monoclinic AuCsTe2Zn in C2/m was studied in DFT-r2SCAN, where its calculated max. energy gap near EF equals 1.717 eV and its calculated gap between the highest occupied and lowest unoccupied levels equals 1.717 eV.

Within DFT-r2SCAN, the tetragonal CoGe4Ir (101) surface in P4/mmm (film 10.0 angstroms in thickness) is found to have an electronic DOS in a window of about ±0.2 eV centered on the Fermi energy of 0.624 states/eV per atom.

Within DFT-PBEsol, tetragonal Pd6SrTi in P4/mmm is found to have an electronic DOS in a window of about ±0.4 eV centered on the Fermi energy of 0.631 states/eV per atom.

Within DFT-PBEsol, Ta substituting for W in Sr2CaWN4 in Pmn21 (1 in 4) is found to have an energy of substitution of 0.71 eV.

the tetragonal ScSnTe (001) surface in P4/nmm (film 8.8 angstroms in thickness) was studied in r2SCAN+SOC, where its electronic DOS in a window of about ±0.2 eV centered on the Fermi energy equals 0.722 states/eV per atom.

Within HSE03, the orthorhombic AlAs3BGa (010) surface in Imm2 (film 11.3 angstroms in thickness) (remark: doubtful: it includes the strain energy of another functional's geometry) is found to have a γ_surf of 0.69 J m-2.

Within DFT-r2SCAN, a (11-20) slab of hexagonal CrN2 (chromium dinitride) in P-6m2 (film 6.7 angstroms in thickness) (remark: doubtful) is found to have a net magnetization of 0.27 μB per atom.

Within r2SCAN+rVV10, Ga replacing Ni in orthorhombic Na2NiO2 in Cmc2_1 (site fraction 1/6) is found to have a net spin magnetic moment per cell of 1 μB and a maximum local spin moment of 0.502 μB.

Neutral H at an interstitial site in tetragonal SSiU in P4/nmm (24 atoms per supercell, pure elements as reference) was studied in PBEsol+D4 (remark: doubtful: it includes the strain energy of another functional's geometry), where its formation energy equals 0.18 eV.

Within DFT-HSE06, tetragonal GeMn8 in I4/mmm is found to have a calculated band-gap energy of 0.00 eV.

Within DFT-r2SCAN, Sb4Te3 in R-3m is found to have a calculated band-gap energy of 0.00 eV.

The neutral H self-interstitial in cubic Ca2NH (calcium nitride hydride) in Fd-3m (calculated in a cell of 32 atoms) was studied in DFT-r2SCAN, where its maximum local spin moment equals 0.169 μB.

A (110)-oriented film of AgBSe2 (approximately 8 Å thick, indexed in the ordered unit cell, with S on the outermost Se sites) was studied in DFT-r2SCAN, where its calculated lowest direct bandgap equals 2.101 eV.

Within PET-OMAD-S (machine-learned potential), a neutral missing Te atom (next to 5 Pb and 1 Sn) in orthorhombic Pb3SnTe4 in Cmmm (32 atoms per supercell, pure elements as reference) is found to have a formation energy of 1.90 eV.

tetragonal Cu2F8Zr in I422 was studied in DFT-r2SCAN, where its net magnetization equals 0.18 μB per atom.

A nanosheet of monoclinic Hf5S7Se3 in Cm (N = 2 layers) was studied in HISS, where its calculated band-gap energy equals 2.02 eV.

Within DFT-HSE06, tetragonal Ga2MoNi9 in P4/mmm is found to have an electronic DOS in a window of about ±0.4 eV centered on the Fermi energy of 0.346 states/eV per atom.

Within DFT-r2SCAN, the (100) surface of SrScSn in P4/nmm (11.9 Å film) is found to have a γ_surf of 0.91 J m-2.

the orthorhombic N5Ti3Zr2 (010) surface in Immm (film 6.6 angstroms in thickness) was studied in r2SCAN+SOC (remark: doubtful: it includes the strain energy of another functional's geometry), where its γ_surf equals 1.48 J m-2.

Within DFT-HSE06, the (100) surface of Ba5SSe4 in Immm (9.2 Å film) is found to have an E_vac − E_VBM of 4.46 eV.

Se replacing S (6-fold site) in monoclinic BiS4ScTl2 in P2/m (site fraction 1/16) was studied in rev-vdW-DF2 (remark: doubtful: it includes the strain energy of another functional's geometry), where its energy of substitution equals 0.36 eV.

tetragonal Mn3N2 (manganese(II) nitride) in P4/mmm was studied in PBEsol+DMFT, where its largest long-lived d-shell local moment in the paramagnetic state equals 2.834 μB and its maximum equal-time d-shell moment equals 3.207 μB.

Within DFT (LDA), La8As5S3 in R-3m is found to have a formation energy per atom of -1.86 eV per atom.

Within DFT-HSE06, the tetragonal ClEuF (100) surface in P4/nmm (film 4.0 angstroms in thickness) is found to have an E_vac − E_VBM of 4.64 eV.

Within DFT-r2SCAN, a neutral K antisite on the Fr site in cubic F6Fr2KRu in Fm-3m (calculated in a cell of 30 atoms) is found to have an electronic DOS in a window of about ±0.4 eV centered on the Fermi energy of 0.126 states/eV per atom, a spin polarisation in the vicinity of the Fermi level of -95.23 %, a net spin magnetic moment per cell of 3 μB and a maximum local spin moment of 0.722 μB.

Cd4SnS4Se in R3m was studied in PET-OMat-S (machine-learned potential), where its lowest zone-center optical phonon frequency (negative if imaginary) equals 33.99 cm-1.

orthorhombic Ba2MgSi2Sr in Pmc2_1 was studied in MACE-MPA-0 (machine-learned potential), where its B0 equals 36 GPa.

Within r2SCAN+D3(BJ)-ATM, HfTi4S4Se6 in P3m1 is found to have a formation energy per atom of -1.45 eV per atom.

orthorhombic Al2B2CoMn2 in Cmmm was studied in r2SCAN+rVV10, where its calculated band-gap energy equals 0.00 eV.

Within r2SCAN+SOC, the monoclinic Ag3Sn4 (001) surface in C2/m (film 16.6 angstroms in thickness) is found to have a WF of 4.25 eV.

Within DFT-PBEsol, monoclinic AgAuCu2Ga4O8 in C2/m is found to have a harmonic average of the effective mass of holes over crystal directions of 0.789 m0, a Voigt–Reuss–Hill shear modulus of 59.89 GPa, an E_VRH of 160.3 GPa, a highest Γ-point phonon frequency of the simulation cell of 694.3 cm-1, a mixing enthalpy with respect to R-3m AgAu3Ga4O8 and R-3m Cu3AgGa4O8 of 1.486 meV/atom and a polycrystalline Poisson's ratio ν (Hill average) of 0.338.

Within r2SCAN+rVV10, Sb replacing Se (next to 1 Mo and 2 Ti) in triclinic Mo3Se3Te5Ti in P1 (site fraction 1/6) is found to have an energy of substitution of 2.27 eV.